In2B2As3P (space group Fmm2); HSE06; calculated smallest direct gap 0.630 eV
NaSbV4O12 (space group P-1), +2% biaxial strain in the (001) plane; HSE06; calculated smallest direct gap 2.539 eV
CdGeO3 perovskite; DSH; calculated smallest direct gap 3.620 eV
C4H12F4O2Te2Pb2 (space group #2), external pressure of 4.5 GPa; HSE06; calculated smallest direct gap 4.181 eV; directionally averaged hole effective mass (harmonic mean) 1.476 m_e
Zn3Be3S4Te2 (space group #156), biaxial ε_∥ = +0.75%, (0001) plane; LDA; calculated smallest direct gap 1.265 eV
GeCl3F3Si (space group #12), external pressure of 3 GPa; HSE06+D3; calculated smallest direct gap 6.344 eV; directionally averaged hole effective mass (harmonic mean) 1.552 m_e
Ge3S5Se (space group #146); optB88-vdW; calculated smallest direct gap 0.653 eV
LuCs3F6 (space group #225), lattice fixed to that of Cs3ScF6; PBE0; calculated smallest direct gap 8.530 eV
In2CaSiO6 (space group #9), biaxial ε_∥ = -1.2%, (001) plane; r2SCAN; calculated smallest direct gap 2.835 eV
ordered Cd0.8Hg0.2Se (space group #82); SCAN+rVV10; calculated smallest direct gap 0.492 eV
IrKSe2 (space group #166), lattice fixed to that of KIrS2; DD-r2SCANH; calculated smallest direct gap 2.080 eV
LaAuS2 (space group Pc); HSE06 (remark: doubtful); calculated smallest direct gap 2.861 eV
cubic double perovskite TaAlSr2O6, biaxial ε_∥ = +1.5%, (110) plane; r2SCAN0; calculated smallest direct gap 6.085 eV; median energy of optical transitions 12.22 eV
AlScMgTe4 (space group #82); r2SCANh; calculated smallest direct gap 2.583 eV
H2Ca2O3 (space group #164); LDA; calculated smallest direct gap 3.663 eV
Ga2Al3AsSb4 (space group Cm), +2% uniaxial strain along [010], other dimensions held; HSE06; calculated smallest direct gap 1.042 eV; energy difference ΔE with respect to the unstrained lattice 4.046 meV/atom; uniaxial stress (+ tensile, − compressive) 2.099 GPa
AlYO2S (space group #99), biaxial ε_∥ = -1.2%, (001) plane; HSE06; calculated smallest direct gap 4.682 eV; median energy of optical transitions 9.557 eV; energy difference ΔE with respect to the unstrained lattice 4.579 meV/atom; average of the two in-plane principal stresses (tension taken as positive) -4.091 GPa
cubic perovskite TiBaO3, -2.4% biaxial strain parallel to (001), zero out-of-plane strain; HSE06; calculated smallest direct gap 3.323 eV [experimental value: unstrained TiBaO3 (Pm-3m): band gap 3.41 eV (thermal gap from high-temperature equilibrium conductivity (above 600 C), conductivity minimum vs PO2)]
Fe4Sb4Se3S (space group P1), at 5 GPa; TM; calculated smallest direct gap 0.747 eV
double perovskite YBa2SbO6; GW (G0W0@r2SCAN); calculated smallest direct gap 6.223 eV; median energy of optical transitions 11.37 eV
MgSnPb3Te5 (space group #160), under uniaxial strain of -3% in the [11-20] direction, other dimensions fixed; r2SCAN; calculated smallest direct gap 0.818 eV
WSnO4 (space group Pnna), +1.5% shear strain between [001] and [100]; HSE06; calculated smallest direct gap 2.223 eV; energy difference ΔE with respect to the unstrained lattice 0.316 meV/atom; shear stress σ_s 0.386 GPa [experimental value: unstrained WSnO4 (β (cubic), P213): band gap 2.7 eV (direct, approximate)]
LuSrF5 (space group #15); AK13; calculated smallest direct gap 9.112 eV
Cs2InBiBr6 (space group Fm-3m), +1% biaxial strain in the (001) plane; HSE06; calculated smallest direct gap 1.469 eV; directionally averaged hole effective mass (harmonic mean) 0.123 m_e; energy difference ΔE with respect to the unstrained lattice 0.938 meV/atom; average of the two in-plane principal stresses (tension taken as positive) 0.344 GPa